When MnTiF6 (VF3 type, R-3c) is measured, the density is 3.09 g/cm³ (powder, X-ray density). According to PBE, manganese(II) hexafluorotitanate (space group R-3, no. 148) has a density ρ of 2.85 g/cm^3, an energy above the convex hull of competing phases of -67 meV atom⁻¹ and a cohesive energy (E_coh) of 5.06 eV/atom.